Computed values

When the reaction [C5H6O2]H* + MoO2Cl2 → [C5H6O2]MoOCl2(OH)* at a full inhibitor layer of acetylacetone (enol) (bound by Hacac → C5H7O2* + ½ H2; 2.5 per nm²) on clean Ru(0001) surface (1.57 nm² supercell) is calculated with r²SCAN+rVV10 (remark: not checked against measurements), the transition-state energy (relative to the separated reactants) is -1.24 eV and the reaction energy (from the separated reactants to the adsorbed products) is -2.57 eV.

When the reaction [C4H10O3P]* + Ru(PhEt)(Et-chd) → [C4H10O3P]Ru(PhEt)* + Et-chd (Ru(PhEt)(Et-chd) = (1-ethyl-1,4-cyclohexadiene)(ethylbenzene)ruthenium) at a full inhibitor layer of butylphosphonic acid (bound by BuPO3H2 + OH* → PC4H10O3* + H2O; 0.7 per nm²) on methyl-terminated amorphous SiO₂ with residual OH (2.8 Si-CH₃ and 1.4 OH per nm²), a model of SiOCH (1.45 nm² supercell) is calculated with rev-vdW-DF2//r²SCAN+rVV10 (remark: not checked against measurements; from a constrained structure, not a true saddle; one patch of a glass that a learned potential made; the constraint may raise the top; the products lie above the transition state; the slab may have a lower form), the transition-state energy (relative to the separated reactants) is 2.06 eV.

When the reaction MoCl5 → MoCl4* + Cl* at a full inhibitor layer of trichloro(propyl)silane (bound by Si(nPr)Cl3 → SiC3H7* + 3 Cl*; 1.3 per nm²) on clean W(110) surface (1.48 nm² supercell) is calculated with optB88-vdW//r²SCAN+rVV10 (remark: not checked against measurements; from a constrained structure, not a true saddle; the inhibitors move aside, over an unknown barrier), the transition-state energy (relative to the separated reactants) is -5.00 eV and the shift of the transition-state energy by the inhibitor (inhibited less uninhibited surface, each at its best site) is 0.99 eV.

When the reaction [C7H5O2]* + MoO2Cl2 → Cl* + [C7H5O2]MoO2Cl at a full inhibitor layer of benzoic acid (bound by PhCOOH + NH2* → C7H5O2* + NH3; 4.3 per nm²), less one molecule per cell, on amorphous Si3N4 with 4.3 NH2 and 4.3 NH per nm² (1.16 nm² cell) is calculated with rev-vdW-DF2//r²SCAN+rVV10 (remark: not checked against measurements; from a constrained structure, not a true saddle; its edge-sharing tetrahedra may be unusually reactive; one patch of a glass that a learned potential made; the slab has a lower form; the true top may be higher), the transition-state energy (relative to the separated reactants) is 0.97 eV and the activation barrier (from the adsorbed state) is 1.49 eV.